Computed values

When the reaction MoH2Cp2* → MoHCp2* + H* on Mo(321) precovered with 1.8 (Cp) per nm² (1.67 nm² cell) is calculated with optB88-vdW//rev-vdW-DF2 (remark: the same calculation in rev-vdW-DF2 missed its lab check on clean surfaces' barriers; any barrier to entering the layer is left out), the energy of the transition state relative to the gas-phase reactant is -3.09 eV.
We ran optB88-vdW//rev-vdW-DF2 on the reaction Ir(acac)(CO)2* → Ir(CH3C(O)CC(CH3)O)(CO)2* + H* on Ir(211) precovered with 1.6 acac per nm² (1.82 nm² cell, acac: acetylacetonate) (remark: the same calculation in rev-vdW-DF2 missed its lab check on clean surfaces' barriers; the layer has a lower arrangement that the search missed; the layer rearranges into a higher form than its reference, and a lower one may exist; the search may have missed a lower arrangement of the layer) and found that its energy of the transition state relative to the gas-phase reactant is -2.94 eV and its energy of the transition state less that on the clean surface, both relative to the gas is 0.19 eV.